CuV2O6 (copper(II) metavanadate) in P-1, triclinic, (001)-plane biaxial strain: -2.4% by optB86b-vdW+U => calculated band gap 1.91 eV
MoTiW2S8 in P3m1, trigonal by r²SCAN+rVV10 => formation energy -1.10 eV per atom
In2NiAg in P3m1, trigonal, under 16 GPa by LDA (remark: doubtful: the k-mesh, or the interpolation on it, may be too coarse) => density of states within about 0.2 eV of the Fermi level 0.448 states/eV per atom, mean Fermi velocity 6.157 10⁵ m/s
ordered Ga0.125Sc0.875N in R-3m, rhombohedral by SevenNet-0 (machine-learned potential) => volume 11.2 Å³ per atom
Mg2NCl (magnesium nitride chloride) in R-3m, rhombohedral by PBEsol (remark: without LO-TO splitting) => highest zone-center phonon frequency 469 cm⁻¹
Mg2Zn3O5 in Imm2, -4.5% biaxial strain in the (001) plane by HSE06@PBE => calculated smallest direct gap 3.367 eV [expt.: Zn0.6Mg0.4O (alloy, wurtzite, P63mc): optical gap = 4.35 eV (film, 298 K, direct-gap plot, excitonic edge, barrier layer, optical transmittance)]
Y2IrPd3 in R-3m by rSCAN => density of states within about 0.2 eV of the Fermi level 0.724 states/eV per atom
Cd3Hg2SSe4 in R3m, +2% uniaxial strain along [0001] by Stillinger-Weber (force field) => energy relative to the unstrained cell 2.681 meV/atom, uniaxial stress, positive in tension 1.583 GPa
Ga2Al5As4Bi3 in R3m by r²SCAN+SOC => formation energy -0.25 eV per atom
CuSr2O2I in R-3m, rhombohedral, biaxially strained by -2.4% in the (0001) plane, cell otherwise fixed by HSE06 => calculated smallest direct gap 4.232 eV, energy relative to the unstrained cell 11.61 meV/atom, mean in-plane stress, positive in tension -3.235 GPa
SrSbS4 in P-1 by WC => formation energy -0.82 eV per atom
K2TeBr4I2 in C2/m, -3% biaxial strain in the (010) plane by PBEsol => hole mass (harmonic mean over directions) 0.846 m_e, energy relative to the unstrained cell 4.490 meV/atom, mean in-plane stress, positive in tension -0.645 GPa
SnBa2Te3 in C2/c, monoclinic by PBEsol (remark: doubtful) => hole mass (harmonic mean over directions) 1.236 m_e
MoWNb2O8 in Cmmm, orthorhombic by r2SCAN => net magnetic moment 0.11 μB per atom
BiAsSe in Pnma, orthorhombic by PET-OMAD-S (machine-learned potential) => formation energy -0.15 eV per atom
HfPdNiAl in F-43m by PBEsol => volume 14.9 Å³ per atom
PtPd4Mn in C2/m, monoclinic, (001)-plane biaxial strain: +2% by r2SCAN => calculated band gap 0.00 eV
SnIn2Au4 in R-3m, rhombohedral by PBEsol => lattice constant a 3.528 Å, lattice constant c 40.76 Å, density 12.88 g/cm³, mean distance to the nearest neighbour 2.805 Å
In2PdLaSi in I4mm, tetragonal by r2SCAN => volume 22.5 Å³ per atom
stumpflite (PtSb) by HSE06 => calculated band gap 0.00 eV [expt.: band gap = 0 eV (B8_1, a metal, no gap)]
Al4Co8Nb3Hf in Pm-3m, cubic by PBEsol => volume 12.9 Å³ per atom
Hf5C4O in R-3m, rhombohedral by r²SCAN+D3(BJ)-ATM+SOC => density of states within about 0.2 eV of the Fermi level 0.264 states/eV per atom
ZrTiTa2V4Ge4 in Pmm2 by r2SCAN => lattice constant a 3.664 Å, lattice constant b 7.108 Å, lattice constant c 7.143 Å, density 8.885 g/cm³, mean distance to the nearest neighbour 2.584 Å
ordered ReSi0.5Ge0.5 in P21, monoclinic by SevenNet-0 (machine-learned potential) => shear modulus (Hill average) 30.78 GPa, Young's modulus (Hill average) 87.94 GPa, Poisson's ratio (Hill average) 0.428, longitudinal speed of sound in a polycrystal 4.256 km/s, transverse speed of sound in a polycrystal 1.506 km/s, elastic Debye temperature 209.1 K